crystal, case, method, remark, vertical ionization energy [eV], anion vertical detachment energy (the anion is rearranged) [eV]
gaseous CuCl(SMe2), name: chloro(dimethyl sulfide)copper, ωB97M-V//ωB97X-D3(BJ), "not checked against measurements; unsure, as CCSD(T) disagrees; the double hybrid and the other functionals disagree", 8.90, 3.44